Calculations on Nb₂CoNiSi₂ in R3̄m with GGA-PBEsol yield an energy of formation of -0.19 eV per atom.
Calculations on Be in P63/mmc (at 16 GPa) with r²SCAN+rVV10 yield a resistivity times mean free path, ρλ (along c) of 24.35 10⁻¹⁶ Ω m².
With Stillinger-Weber (force field), we obtain for Zn₆S₅Te in Cm a shear modulus (Hill average) of 31.70 GPa and a Young's modulus (Hill average) of 84.96 GPa.
With GGA-PBEsol, we obtain for Fe₇Co₄Ni₃ in P4/mmm (-2.25% strain applied along the [001] axis) a mean transverse strain of 0.970 %.